Calculated properties

aqueous oxidation of the Si-H bond of SiH-H on an edge of a ten-atom cage cut from silicon and capped with H, as on a (100) face (a cluster model of silicon) by HO2⁻, 3 additional explicit water molecules, 1 M etchant, stepwise oxidation
functional: ωB97M-V/C-PCM//B3LYP-D4
remark: this method missed its lab check
Gibbs energy of the reactant complex relative to the separated reactants (25 °C): 27.0 kJ/mol
Gibbs energy of the first transition state relative to the separated reactants (Si-O forms, 25 °C): 33.4 kJ/mol
Gibbs energy of the intermediate relative to the separated reactants (adduct, 25 °C): 5.6 kJ/mol
Gibbs energy of the product complex relative to the separated reactants (25 °C): -413.0 kJ/mol

aqueous cleavage of the Ga-O bond of Ga(OH)2(H2O)-OZn(OH)(H2O)2 (a cluster model of an oxide of In, Ga, Zn or Sn, such as IGZO or ITO) by water, hydrolyzed in pure water, 3 more waters included explicitly
functional: r²SCAN-D4/SMD//B3LYP-D4
remark: this method missed its lab check; includes the metal's uptake of water; the metal may hold too few waters; forms with a further bridge, which can be much lower, were left out
Gibbs energy of the reactant complex relative to the separated reactants (25 °C): -14.1 kJ/mol
Gibbs energy of the transition state relative to the separated reactants (Ga-O breaks, 25 °C): 31.9 kJ/mol
Gibbs energy of the product complex relative to the separated reactants (25 °C): -11.2 kJ/mol

HF-facilitated reaction of water with Si(OH)3-SiH3 (a silicon cluster model) that breaks the Si–Si bond in aqueous solution, 1 M etchant, 3 more waters treated explicitly, associative channel
functional: ωB97M-V/SMD//B3LYP-D4
remark: this method missed its lab check
Gibbs energy of the reactant complex relative to the separated reactants (25 °C): 21.6 kJ/mol
Gibbs energy of the intermediate relative to the separated reactants (adduct, 25 °C): 66.0 kJ/mol
Gibbs energy of the second transition state relative to the separated reactants (Si-Si breaks and 5 H transfers, 25 °C): 105.4 kJ/mol
Gibbs energy of the product complex relative to the separated reactants (25 °C): -93.6 kJ/mol

HF-mediated Si–Ge bond scission in the SiGe model cluster Si(OH)3-GeH3 in water, 1 M etchant, 3 more waters treated explicitly, associative channel
functional: ωB97M-V/C-PCM//B3LYP-D4
remark: this method missed its lab check
Gibbs energy of the reactant complex relative to the separated reactants (25 °C): 20.2 kJ/mol
Gibbs energy of the first transition state relative to the separated reactants (Si-F forms and 2 H transfers, 25 °C): 63.1 kJ/mol
Gibbs energy of the first intermediate relative to the separated reactants (adduct, 25 °C): 39.1 kJ/mol
Gibbs energy of the second transition state relative to the separated reactants (Si-Ge breaks, 25 °C): 59.5 kJ/mol
Gibbs energy of the second intermediate relative to the separated reactants (with the bond broken and a new group on the center, 25 °C): 36.0 kJ/mol
Gibbs energy of the product complex relative to the separated reactants (25 °C): -92.9 kJ/mol

NH3-assisted Hf-O hydrolysis step in aqueous etching of HfO2 (modeled by the Hf(OH)3-OHf(OH)3 cluster), 3 more waters included explicitly, 1 mol dm⁻³ etchant, proceeds by hydrolysis
functional: PBE0-D3(BJ)/SMD//B3LYP-D4
remark: this method missed its lab check; includes the metal's uptake of water; the metal may hold too few waters; forms with a further bridge, which can be much lower, were left out
Gibbs energy of the reactant complex relative to the separated reactants (25 °C): -100.9 kJ/mol
Gibbs energy of the transition state relative to the separated reactants (Hf-O breaks, 25 °C): -48.4 kJ/mol
Gibbs energy of the product complex relative to the separated reactants (25 °C): -55.2 kJ/mol

aqueous cleavage of the Zn-O bond of Zn(OH)(H2O)2-OSn(OH)3 (a cluster model of an oxide of In, Ga, Zn or Sn, such as IGZO or ITO) by oxalic acid, 3 added explicit waters, c(etchant) = 1 mol/L, via initial addition of the new group to the metal
functional: ωB97M-V/SMD//B3LYP-D4
remark: this method missed its lab check; includes the metal's uptake of water; the metal may hold too few waters; forms with a further bridge, which can be much lower, were left out
Gibbs energy of the reactant complex relative to the separated reactants (25 °C): -119.9 kJ/mol
Gibbs energy of the first transition state relative to the separated reactants (Zn-O forms, 25 °C): -109.9 kJ/mol
Gibbs energy of the first intermediate relative to the separated reactants (with the bond whole and a new group other than water on the metal, 25 °C): -145.2 kJ/mol
Gibbs energy of the second intermediate relative to the separated reactants (with the bond whole and a new group other than water on the metal, 25 °C): -131.5 kJ/mol
Gibbs energy of the third transition state relative to the separated reactants (Zn-O breaks, 25 °C): -117.8 kJ/mol
Gibbs energy of the product complex relative to the separated reactants (25 °C): -122.6 kJ/mol

the aqueous cleavage of the Si-H bond of Si(GeH3)2(SiH3)-H (a cluster model of SiGe) by water, 3 further explicit waters, in pure water, associative path
functional: ωB97M-V/C-PCM//B3LYP-D4
remark: this method missed its lab check
Gibbs energy of the reactant complex relative to the separated reactants (25 °C): 35.1 kJ/mol
Gibbs energy of the intermediate relative to the separated reactants (adduct, 25 °C): 123.6 kJ/mol
Gibbs energy of the second transition state relative to the separated reactants (Si-H breaks and 2 H transfers, 25 °C): 150.9 kJ/mol
Gibbs energy of the product complex relative to the separated reactants (25 °C): -20.6 kJ/mol

aqueous cleavage of the Zn-O bond of Zn(OH)(H2O)2-OGa(OH)2(H2O) (a cluster model of an oxide of In, Ga, Zn or Sn, such as IGZO or ITO) by F⁻, 3 added explicit waters, c(etchant) = 1 mol/L, via initial addition of the new group to the metal
functional: PBE0-D3(BJ)/SMD//B3LYP-D4
remark: this method missed its lab check; includes the metal's uptake of water; the metal may hold too few waters; forms with a further bridge, which can be much lower, were left out
Gibbs energy of the reactant complex relative to the separated reactants (25 °C): 1.2 kJ/mol
Gibbs energy of the first transition state relative to the separated reactants (Zn-F forms, 25 °C): 24.3 kJ/mol
Gibbs energy of the intermediate relative to the separated reactants (with the bond whole and a new group other than water on the metal, 25 °C): -5.5 kJ/mol
Gibbs energy of the second transition state relative to the separated reactants (Zn-O breaks, 25 °C): 27.5 kJ/mol
Gibbs energy of the product complex relative to the separated reactants (25 °C): 7.3 kJ/mol